crystal & symmetry & functional & result \\
\hline
Y2H2Se & P-3m1 & r2SCAN & calculated bandgap energy 0.00 eV \\
Li$_{2}$Pt$_{2}$H$_{3}$ & Pmmm & PBEsol & cell volume per atom 9.0 Å³/atom \\
Lu2(CN2)3 & R-3c & r2SCAN & static dielectric constant κ 8.5 \\
InGa$_{2}$AsP$_{2}$ & Imm2 & HSE06 & calculated bandgap energy 1.60 eV \\